Within r2SCAN on HSE06 geometries, F on O's site next to interstitial F in InGaZnO4 (P2/m) (Ga and Zn ordered in rows, charge +2, spin 1, on the O site with 2 Ga and 2 Zn at a mean 1.99 Å, about C1 symmetry, nucleus: O with 1 Ga at 1.82 Å and 2 Zn at 2.10 to 2.13 Å, 5.79 Å from the atom with the most spin) (remark: the defect's images may have set the spin's place) is found to have a ¹⁷O quadrupole coupling constant of -6.03 MHz and an atomic spin population (Voronoi partitioning) of 0.446 electrons.

Within r2SCAN+rVV10, the reaction RuCp2 → Ru(C5H5)* + C5H5* (RuCp2 = bis(cyclopentadienyl)ruthenium) on amorphous HfO2 surface with an OH density of 6.7 nm⁻² (simulation cell cross-section 1.19 nm²) (remark: crowded by its periodic images; one patch of a glass that a learned potential made; the saddle covers only part of the step; the saddle may be that of another motion) is found to have a transition-state Bader charge of the reacting Hf atom of 2.68 e, a transition-state Bader charge of the reacting O atom of -1.23 e and a transition-state Bader charge of the reacting Ru atom of 0.82 e.

Si(100)-(2×1), with one H on each dimer atom, after adsorbing 1.7 HF per nm² (1.18 nm² cell) was studied in HSE06//r2SCAN+rVV10 (remark: a rebuilt layer, which a real surface needn't reach; r2SCAN+rVV10 missed its lab check on level shifts), where its highest occupied energy level in the top half of the slab with respect to vacuum equals -5.69 eV and its lowest empty level of the top half of the slab, measured from vacuum equals -3.78 eV.

Within HSE06 on r2SCAN geometries, a Ga atom (neighbours O at 1.80, 1.83, 1.85 and 1.90 Å; nearest metal Ga at 2.78 Å; 4.29 Å from the defect) at an O vacancy (charge +1; the missing O was bonded to 2 Ga; nearest metals Ga at 1.9 Å, Ga at 2.9 Å, Ga at 3.1 Å, Ga at 3.4 Å and Ga at 3.5 Å) in glassy Ga2O3 (remark: a learned potential made the glass; this form is never the stable one in HSE06) is found to have a s-orbital spin population in the atom's PAW sphere of 0.001 electrons, a p-electron spin moment of the atom within its PAW sphere of 0.001 electrons and a d component of the site-projected spin magnetisation (PAW sphere) of 0.000 electrons.

A C atom (in C2H4O2; bonded to 3 H and C) of reacted acetic acid (turned into C3H7O2 (with CH3 from the slab, on Si)) on α-cristobalite SiO2(101) with OSiMe3 and OH coverages of 2.4 and 2.4 nm⁻² (coverage 0.61 × 10¹⁴ cm⁻²) was studied in PBEsol ΔSCF on r2SCAN+rVV10 geometries (remark: not checked against measurements; one of several forms of this termination; other products may be lower), where its chemical shift ΔE_b of the carbon 1s binding energy relative to carbon bonded to 3 hydrogen atoms and to carbon in AcOH vapour equals -1.74 eV.

Within r2SCAN-D4//rev-vdW-DF2, solid Cu(C8H13N2)2 (C8H13N2 has SMILES CN=C(C)C=C1CCC[N-]1) (molecular crystal, space group Pbca, 8 formula units per primitive cell, an ordered model of a disordered crystal) (remark: the same calculation in rev-vdW-DF2 missed its lab check on differences between like compounds) is found to have a static-lattice sublimation energy of 135.2 kJ/mol, a heat of sublimation at 298 K (approximated as static energy − 2RT) of 130.2 kJ/mol and a D4 contribution to ΔE_sub (static) of 85.9 kJ/mol.

tungsten (110) surface (bcc) with one chemisorbed or physisorbed carbon atom per cell (lateral cell area of 114 Å²) was studied in PBEsol+SOC + Boltzmann transport (remark: the same calculation in r2SCAN missed its lab check), where its diffusivity of surface scattering, 1 - p (0 if perfectly specular) equals 0.364, its current-direction-averaged slope of film resistivity versus inverse thickness per surface, thick-film limit equals 5.74 μΩ cm nm, its excess resistivity × film thickness per surface, thick-film limit, for current flow along [001] equals 6.67 μΩ cm nm, its excess resistivity × film thickness per surface, thick-film limit, for current flow along [1-10] equals 4.80 μΩ cm nm, its effective diffuse-scattering area per defect equals 33.7 Å² and its surface-defect resistivity increase times thickness, referred to the clean surface, per 1 nm⁻² of defects equals 5.32 μΩ cm nm.

Within G0W0@r2SCAN + r2SCAN relaxation energies, Si on N's site in wurtzite GaN (P63mc) (remark: the host's gap may be too narrow; not converged with the cell's size; not checked against measurements) is found to have a (0/-) defect level above the top of the valence band of 1.87 eV. When GaN (wurtzite, P63mc) is measured, the defect level above the valence band is 0.19 eV (for Si, deep acceptor, N site).

the reaction chd* → cyclo[CH2CHCHCHCHCH]* + H* on Si-terminated hexagonal MoSi2(10-11) (chd: 1,3-cyclohexadiene) was studied in harmonic transition-state theory on rev-vdW-DF2 (remark: this method missed its lab check on barriers), where its decadic logarithm of the forward rate coefficient in s⁻¹ at 200 °C equals 2.5, its decadic logarithm of the forward rate coefficient in s⁻¹ at 300 °C equals 4.3, its decadic logarithm of the forward rate coefficient in s⁻¹ at 400 °C equals 5.6, its common logarithm of the rate constant of the back reaction in s⁻¹ per site, at 300 °C and unit coverages equals 6.4 and its log10 of the reactive sticking probability at 300 °C equals -1.2.

Within optB88-vdW//rev-vdW-DF2, an adlayer of atomic Ir on Ir(211) (1.09 nm² cell) (remark: not checked against measurements; at best metastable in rev-vdW-DF2; lies above a mixture of thinner and denser layers in rev-vdW-DF2) is found to have an integral formation energy per adsorbate at 17.4 nm⁻², Ir(s) reference of 0.29 eV.

Within r2SCAN on HSE06 geometries, Ni on the Zn site in zincite (ZnO) (charge +1, spin 3/2, about C3v symmetry, nucleus: Zn with 4 O at 1.96 to 2.03 Å, 3.22 Å from the atom with the most spin, mean of 3 alike) is found to have a C_Q(⁶⁷Zn) of 10.2 MHz and an atomic spin population (Voronoi partitioning) of 0.006 electrons.

Within LDA on r2SCAN+rVV10 geometries, a free-standing (01-11) film of 4 cation layers cut from hexagonal (P-3m1) La2O3 (indices based on a 3.9 × 3.9 × 6.1 Å unit cell, bare surfaces) (remark: not checked against measurements) is found to have a γ_surf (mean of both faces) of 0.9 J/m^2, an energy relative to the bulk hexagonal (P-3m1) phase of 364.8 meV per cation and a magnitude of the vacuum potential step across the slab of 0.00 eV.

SiH3SiH2SiH2* dissociation into SiH3SiH2* and SiH2* on the Ni/Si-terminated NiSi(111) surface was studied in harmonic transition-state theory on r2SCAN+rVV10//rev-vdW-DF2 (remark: the same calculation in rev-vdW-DF2 missed its lab check on barriers; the surface itself rearranges), where its decadic logarithm of the forward rate coefficient in s⁻¹ at 200 °C equals 8.8, its decadic logarithm of the forward rate coefficient in s⁻¹ at 300 °C equals 9.4, its decadic logarithm of the forward rate coefficient in s⁻¹ at 400 °C equals 9.8 and its common logarithm of the rate constant of the back reaction in s⁻¹ per site, at 300 °C and unit coverages equals 3.0.

Within B2GP-PLYP-D3(BJ)//ωB97X-D3(BJ), the gas-phase dissociative ionization e⁻ + AsH(iPr) → AsH⁺ + iPr + 2 e⁻ (remark: not checked against measurements) is found to have a thermochemical threshold at 0 K of 11.75 eV.

Within r2SCAN+rVV10//rev-vdW-DF2, AlH(acac) adsorbed on Ru(0001) (acac: acetylacetonate) (remark: the same calculation in rev-vdW-DF2 missed its lab check) is found to have a formation energy relative to Al(s), CH4(g), H2O(g) and H2(g) of 1.64 eV.

Within r2SCAN+rVV10, TiF4 precursor or reactant on a fluorinated α-Al2O3(0001) surface with 15.3 bridging fluorine atoms per nm² (molecular adsorbate, areal density 0.73 nm⁻²) is found to have a surface distortion energy of 0.01 eV, a molecular deformation energy on adsorption of 0.01 eV, an interaction energy (E_int) of the distorted fragments, adsorbate and surface of -0.32 eV, a nonlocal vdW term of the adsorption energy of -0.19 eV, a zero-point energy change upon adsorption (ΔZPE) of 0.02 eV and a highest-frequency harmonic mode of the adsorbate of 797 cm⁻¹.

water attack on Si(GeH3)2F–H (molecular model of SiGe) with Si–H bond scission in the aqueous phase (microsolvated by 3 additional waters, in pure water, associative channel) was studied in ωB97M-V/SMD//B3LYP-D4 (remark: this method missed its lab check), where its gas-phase electronic component of the free-energy barrier at 25 °C equals 59.8 kJ/mol, its continuum solvation correction ΔΔG_solv to the free-energy barrier at 25 °C equals -17.3 kJ/mol, its vibrational zero-point term in the activation Gibbs energy at T = 25 °C equals -7.7 kJ/mol, its thermal enthalpy correction to ΔG‡ (excluding ZPE) at 25 °C equals -0.4 kJ/mol and its −TΔS contribution to ΔG‡ at 25 °C equals 45.1 kJ/mol.

Within harmonic transition-state theory on optB88-vdW//rev-vdW-DF2, the transfer of SiCl3 from adsorbed cyclo[C(CH2CH3)(SiCl3)CHCHCHCH] to the Si-terminated (111) face of NiSi2 to leave an adsorbed EtCp ligand (remark: the same calculation in rev-vdW-DF2 missed its lab check on barriers) is found to have a decadic logarithm of the forward rate coefficient in s⁻¹ at 200 °C of 0.1, a decadic logarithm of the forward rate coefficient in s⁻¹ at 300 °C of 2.7, a decadic logarithm of the forward rate coefficient in s⁻¹ at 400 °C of 4.6, a common logarithm of the rate constant of the back reaction in s⁻¹ per site, at 300 °C and unit coverages of -6.9 and a log10 of the reactive sticking probability at 300 °C of -7.6.

Within r2SCAN, an O atom (neighbours Zn at 1.93 Å (which has 4 O), Zn at 1.97 Å (4 O), In at 2.04 Å (5 O); 2.77 Å from the defect) at interstitial H (charge -1; as H on metal; nearest metals Zn at 1.6 Å, Zn at 2.0 Å, Zn at 2.5 Å, Zn at 2.7 Å and Zn at 3.1 Å) in a-In–Ga–Zn–O with cation ratio In:Ga:Zn = 1:1:4 (remark: not checked against measurements; a learned potential made the glass; usually not the lowest form at this charge; without the cell's charged background, about 0.2 eV higher per unit of positive charge; with the core hole its sign may differ) is found to have an initial-state chemical shift of the O 1s binding energy from its mean in the defect-free film of -0.58 eV and a change in the atom's initial-state O 1s binding energy on introducing the defect of -0.79 eV.

Within r2SCAN + T-matrix and Boltzmann transport, a H interstitial in 4H-SiC (4H polytype, +1 charge state, free-carrier scattering neglected, directionally averaged) (remark: this method missed its lab check on dopants that give free carriers; the defect's scattering is probably a little low; rough, as an atom is too loosely held to be harmonic) is found to have a critical defect density n_c for a 10% loss of lattice thermal conductivity (LTC) at 300 K of 3.9e+18 cm⁻³ and a critical defect density n_c for a 50% loss of lattice thermal conductivity (LTC) at 300 K of 1.4e+20 cm⁻³.

Within r2SCAN+rVV10, Pca2₁ Hf0.5Zr0.5O2 with 3.12% Ba on cation sites, compensated by vacancies on 1.56% of O sites (Zr16Hf15BaO63 SQS (one configuration), (001) film, in-plane strain -3% biaxial, single domain, long axis labelled 1, polarization axis labelled 3 with its sense taken from the fluorite parent) (remark: not checked against measurements) is found to have an e31 piezoelectric coefficient of -0.64 C/m2, an e32 piezoelectric coefficient of -2.00 C/m2, an e15 piezoelectric coefficient of 0.00 C/m2 and an e24 piezoelectric coefficient of 0.79 C/m2.

Pca2₁ Hf0.5Zr0.5O2 with 6.25% Lu on cation sites, compensated by vacancies on 1.56% of O sites (Hf15Zr15Lu2O63 SQS (one configuration), (111) film, in-plane strain -2% biaxial, single domain, long axis labelled 1, polarization axis labelled 3 with its sense taken from the fluorite parent) was studied in LDA (remark: not checked against measurements), where its out-of-plane d33,f of a substrate-clamped film equals -2.66 pm/V.

Ba-substituted Ruddlesden-Popper Sr2TiO4 (2 Ba on Sr sites per 4 f.u.) (lowest arrangement found, stress-free, space group Pmma, the ideal Ruddlesden-Popper cell's axes a ≤ b, single domain at 0 K and fixed strain) was studied in PBEsol (remark: the same calculation in r2SCAN+rVV10 missed its lab check), where its effective k value along b over ±1 MV/cm equals 110, its electric-field-induced polarisation in the b direction under 1 MV/cm equals 9.67 μC cm⁻² and its energy-storage density W at E = 1 MV/cm (E ∥ b) equals 4.31 J/cm³.

Interstitial H next to interstitial H in monoclinic ZrO2 (P21/c) (charge -1, spin 1/2, about C1 symmetry, nucleus: Zr with 7 O at 2.06 to 2.28 Å, 3.32 Å from the atom with the most spin) was studied in HSE06 (remark: this charge is never the stable one), where its atomic spin population (Voronoi partitioning) equals 0.036 electrons, its s-orbital spin population in the atom's PAW sphere equals 0.002 electrons and its N_d↑ − N_d↓ in the atom's PAW sphere equals 0.024 electrons.

polar orthorhombic (Pca21) Hf0.5Zr0.5O2 with Lu on 12.5% of the cation sites and Nb on 12.5% of the cation sites (stress-free, one quasi-random Hf12Zr12Lu4Nb4O64 cell, lowest unconstrained path found for polarization reversal in 32 formula units) was studied in LDA (remark: not checked against measurements), where its energy barrier for polarization reversal equals 35.9 meV per formula unit.

the reaction CH3F* → CH3* + F* on Mo(110) was studied in harmonic transition-state theory on optB88-vdW//rev-vdW-DF2 (remark: the same calculation in rev-vdW-DF2 missed its lab check on barriers), where its decadic logarithm of the forward rate coefficient in s⁻¹ at 200 °C equals 7.1, its decadic logarithm of the forward rate coefficient in s⁻¹ at 300 °C equals 8.1, its decadic logarithm of the forward rate coefficient in s⁻¹ at 400 °C equals 8.9, its common logarithm of the rate constant of the back reaction in s⁻¹ per site, at 300 °C and unit coverages equals -10.8 and its log10 of the reactive sticking probability at 300 °C equals -3.5.